Task: estimate the r²SCAN+rVV10//rev-vdW-DF2 result for the reaction RuOF* → RuO* + F* on Ru(0001) precovered with 7.9 O per nm² (1.02 nm² cell) (remark: the same calculation in rev-vdW-DF2 missed its lab check on clean surfaces' barriers; the barrier may be too high, as the path starts above the reactants' lowest state).
Answer: activation barrier from the adsorbed reactant 1.37 eV, reverse activation barrier from the separately adsorbed products 0.28 eV and energy of the transition state less that on the clean surface, both relative to the gas 1.88 eV

Task: estimate the RPBE//rev-vdW-DF2 result for H loss from adsorbed Mo(NH)F$_{3}$ to give MoNF$_{3}$* and H* on β-Mo$_{2}$N(001) with Mo/N termination.
Answer: activation barrier from the adsorbed reactant 1.08 eV

Q: What does r²SCAN+rVV10//rev-vdW-DF2 give for the decomposition of surface-bound CHNH$_{2}$ to surface-bound CHNH and hydrogen adatom on Rh(111) (remark: the same calculation in rev-vdW-DF2 missed its lab check; the slab's lower magnetic state isn't used)?
A: The activation barrier from the adsorbed reactant is 1.07 eV.

Q: What does optB88-vdW//rev-vdW-DF2 give for surface decomposition of CH$_{2}$NH* to CHNH* + H* on the Si termination of tetragonal-phase MoSi$_{2}$(112) (remark: the same calculation in rev-vdW-DF2 missed its lab check)?
A: The activation barrier from the adsorbed reactant is 1.16 eV and the energy of the transition state relative to the gas-phase reactant is -0.60 eV.

Q: What does r²SCAN+rVV10//rev-vdW-DF2 give for the reaction MoO(C2H5)Cl2* → MoO(C2H4)Cl2* + H* on Mo(110) (remark: the same calculation in rev-vdW-DF2 missed its lab check)?
A: The activation barrier from the adsorbed reactant is 0.51 eV.

Q: What does RPBE//rev-vdW-DF2 give for the decomposition of surface-bound IrF$_{6}$ to surface-bound IrF$_{5}$ and fluorine adatom on Ir(111)?
A: The activation barrier from the adsorbed reactant is 0.47 eV and the energy of the transition state relative to the gas-phase reactant is -0.74 eV.

Task: estimate the RPBE//rev-vdW-DF2 result for H atom transfer from adsorbed CH$_{3}$NH to the Si-terminated C54-TiSi$_{2}$(111) surface, leaving CH$_{2}$NH*.
Answer: activation barrier from the adsorbed reactant 1.47 eV

Q: What does RPBE//rev-vdW-DF2 give for the reaction cyclo[CH(SiI$_{3}$)CHCHCHCH]* → (Cp)* + SiI$_{3}$* on Si-terminated TaSi$_{2}$(10$\bar{1}$2) (remark: the reactant is unbound in this method, so this means little)?
A: The activation barrier from the adsorbed reactant is 1.02 eV.

Q: What does rev-vdW-DF2 give for the W(110) surface reaction WO(N(CH$_{3}$)$_{2}$) → WO + N(CH$_{3}$)$_{2}$ (all species adsorbed) (remark: this method missed its lab check)?
A: The activation barrier from the adsorbed reactant is 1.18 eV.

Q: What does rev-vdW-DF2 give for the surface reaction cyclo[CCCH$_{2}$CHCHCHCHCH$_{2}$](ads) → cyclo[CCCH$_{2}$CHCHCHCHCH](ads) + H(ads) on IrAl(110) with mixed Al/Ir termination (remark: this method missed its lab check)?
A: The activation barrier from the adsorbed reactant is 1.67 eV.

Task: estimate the r²SCAN+rVV10//rev-vdW-DF2 result for the carbon-depositing step COH* → OH* + C* on mixed aluminum/cobalt-terminated CoAl(110) (remark: the same calculation in rev-vdW-DF2 missed its lab check; the slab's lower magnetic state isn't used).
Answer: activation barrier from the adsorbed reactant 1.10 eV

Task: estimate the r²SCAN+rVV10//rev-vdW-DF2 result for the reaction cyclo[CH(SiCl3)CHCHCHCH]* → cyclo[CH(SiCl2)CHCHCHCH]* + Cl* on Ni/Si-terminated NiSi(010) (axes b < a < c) (remark: the same calculation in rev-vdW-DF2 missed its lab check).
Answer: activation barrier from the adsorbed reactant 1.52 eV and energy of the transition state relative to the gas-phase reactant -1.17 eV